Simulation summary

compound & symmetry & system & theory & electron affinity χ [eV] \\
\hline
AgHS & Aem2 & sheet, 4 layers & HISS & 3.31 \\
SrB$_{2}$C$_{2}$(100) surface & I4/mcm & 10.8 Å thick & r2SCAN & 3.14 \\